Simulation summary

According to DFT-HSE06, near-interfacial O_i defect in an a-Hf0.5Zr0.5O2/a-SiO2 stack (distance to interface 1 = 1.2 Å, in a-Hf0.5Zr0.5O2, CN(Zr) = 3 at q = +1, CN(Zr) = 3 at q = -2) (remark: one site in one model; the glass itself may hold the carrier; includes a wider rearrangement of the stack; the defect moves or rebonds away from this site; not converged with the cell's size; this method missed its lab check) has a (+1/0) charge transition level above the VBM of amorphous Hf0.5Zr0.5O2 of 0.09 eV, a trap level (+1/0) below E_C of a-Hf0.5Zr0.5O2 of 5.22 eV, a (+1/0) charge transition level above the VBM of amorphous SiO2 of 0.85 eV and a trap level (+1/0) below E_C of a-SiO2 of 6.62 eV.